DFT results

- Al4InP2Sb3 in Imm2: SCAN+rVV10 (remark: doubtful: it includes the strain energy of another functional's geometry) energy of mixing from In5P2Sb3 and Al5P2Sb3 in the Imm2 structure 13.38 meV/atom